DFT results

At the r2SCAN with spin-orbit coupling, by independent particles and with the shift to HSE06's gap, at 589 nm level, Bi2O12SbSc3 [P2/c, No. 13] (gap: HSE06, wavelength: 589, thickness: 500) shows a n(589 nm) with SOC (for ħω < direct Eg) of 2.21 and a Δn at 589 nm (with SOC, for hν < direct Eg) of 0.085.